Computed values

* SrZrO$_{3}$-based perovskite alloy with 1 Nb on the Zr sublattice and 1 N on the O sublattice per 8 formula units, most favorable arrangement found, cell and ions relaxed, space group P1, referred to pseudo-cubic axes a ≤ b ≤ c: DFT (LDA) (remark: not checked against measurements; the cell is polar, so this may be a frozen ferroelectric's response; includes local shifts around the defects) ionic polarization from formal charges 4.2 μC/cm²
* perovskite BaTiO3 with 1 Y for Ba and 1 Al for Ti in 8 formula units, one quasi-random cell, stress-free, space group Cm, pseudocubic axes a ≤ b ≤ c: DFT-PBEsol (remark: not checked against measurements; the cell is polar, so this may be a frozen ferroelectric's response; includes local shifts around the defects) ionic polarization from formal charges 22.3 μC/cm²
* perovskite CaTiO$_{3}$ with 1 Zn and 2 Ta both substituting for Ti per 8 formula units, most favorable arrangement found, cell and ions relaxed, space group P1, referred to pseudo-cubic axes a ≤ b ≤ c: DFT-PBEsol (remark: not checked against measurements; the cell is polar, so this may be a frozen ferroelectric's response; includes local shifts around the defects) ionic polarization from formal charges 5.0 μC/cm²
* rutile TiO$_{2}$ codoped with 1 Lu_Ti and 1 Ta_Ti per 16 f.u., lowest-energy arrangement identified, zero stress, space group Cm (No. 8), axes of the ideal rutile cell with a ≤ b: r2SCAN+rVV10 (remark: not checked against measurements; the rutile cell can't hold a distortion that may lower it; functionals disagree on how polar it is; the cell is polar, so this may be a frozen ferroelectric's response; undoped rutile TiO2 comes out much too soft; includes local shifts around the defects) ionic polarization from formal charges 5.9 μC/cm²